GGA-PBEsol gives SbTaO₄ [Cmc2₁] a lowest optical phonon at the zone centre (negative if imaginary) of 50.92 cm⁻¹, a mean electronic relative permittivity of 5.774 and a long-wavelength refractive index (mean over directions) of 2.403. In experiments on SbTaO4 (stibiotantalite, Pna21), the refractive index is 2.383 (at 589 nm, middle principal value). r²SCAN gives magnesium metastannate (MgSnO₃) [P2₁/m] (uniaxial strain ∥ [010]: -2.4%) a lowest optical phonon at the zone centre (negative if imaginary) of 94.24 cm⁻¹. MACE-MPA-0 (machine-learned potential) predicts that MgRuAs [P6̄2m] has a lowest optical phonon at the zone centre (negative if imaginary) of 88.38 cm⁻¹. PET-OMat-S (machine-learned potential) gives CaPdGa₂Sn [I4mm] (with the lattice vectors of CaPdGa₂Ge) a lowest optical phonon at the zone centre (negative if imaginary) of 57.45 cm⁻¹. HSE predicts that CrCoNi₂ [P4/mmm] (with the lattice vectors of CrCoPt₂) has a lowest optical phonon at the zone centre (negative if imaginary) of 117.7 cm⁻¹. r²SCAN gives SnGe5C2 [R3m] (-1.5% biaxial strain in the (0001) plane) a lowest optical phonon at the zone centre (negative if imaginary) of 53.64 cm⁻¹. GGA-PBEsol predicts that AlB3P2As2 [P3m1] (+1% biaxial strain in the (0001) plane) has a lowest optical phonon at the zone centre (negative if imaginary) of 66.04 cm⁻¹. non-SCC DFTB (tight binding) predicts that w-boron nitride [P6₃mc] (shear strain of +2.25% between the [112̄0] and [11̄00] directions) has a lowest optical phonon at the zone centre (negative if imaginary) of 461.3 cm⁻¹. GGA-PBEsol gives Zn2SnGeP4 [I-4] a lowest optical phonon at the zone centre (negative if imaginary) of 85.72 cm⁻¹. GGA-PBEsol gives ordered In₀.₅Ga₀.₅As₀.₂₅P₀.₅Sb₀.₂₅ [P2] (+1% (100) biaxial strain) a lowest optical phonon at the zone centre (negative if imaginary) of 52.27 cm⁻¹. PET-MAD-S 1.6 (machine-learned potential) gives TiPtGe [P6̄2m] a lowest optical phonon at the zone centre (negative if imaginary) of 22.08 cm⁻¹. r²SCAN predicts that In₂Al₂NP₃ [Amm2] (-3% (001) biaxial strain) has a lowest optical phonon at the zone centre (negative if imaginary) of 50.17 cm⁻¹. HSE predicts that Co₂HfSi₂ [I4/mmm] (+2% (110) biaxial strain) has a lowest optical phonon at the zone centre (negative if imaginary) of 123.4 cm⁻¹. vdW-DF-cx predicts that ZrCuGa [F-43m] has a lowest optical phonon at the zone centre (negative if imaginary) of 195.2 cm⁻¹. SevenNet-l3i5 (machine-learned potential) predicts that TiCo₂Pt [P4/mmm] (-0.75% (001) biaxial strain) has a lowest optical phonon at the zone centre (negative if imaginary) of -28.65 cm⁻¹. HSE gives BaCaPdCd [R3m] a lowest optical phonon at the zone centre (negative if imaginary) of 57.91 cm⁻¹.